Calculated properties

At the GGA-PBEsol level, AuIn8Bi2 in C2/m (remark: without LO-TO splitting) shows a top zone-centre optical mode of 147 cm⁻¹.
At the PET-OMat-S (machine-learned potential) level, Pd3Ag8 in C2/m (remark: without LO-TO splitting) shows a top zone-centre optical mode of 170 cm⁻¹.
At the EAM (force field) level, Fe2Co2Ni in I4mm (remark: without LO-TO splitting) shows a top zone-centre optical mode of 289 cm⁻¹.
At the GGA-PBEsol level, Mg5La2Y in I4/mmm (remark: without LO-TO splitting) shows a top zone-centre optical mode of 227 cm⁻¹.
According to PET-MAD-S 1.6 (machine-learned potential), NbRhAu in I4mm (remark: without LO-TO splitting) has a top zone-centre optical mode of 205 cm⁻¹.
At the MACE-MPA-0 (machine-learned potential) level, WV2IrO8 in Imm2 (remark: doubtful: it relaxed to a cell whose proportions differ from the given one's by over 8%; without LO-TO splitting) shows a top zone-centre optical mode of 710 cm⁻¹.
According to GGA-PBEsol, Ge4S2SeTe in P21/m (remark: without LO-TO splitting) has a top zone-centre optical mode of 213 cm⁻¹.
At the GGA-PBEsol level, AuNiSb in F-43m (remark: without LO-TO splitting) shows a top zone-centre optical mode of 212 cm⁻¹.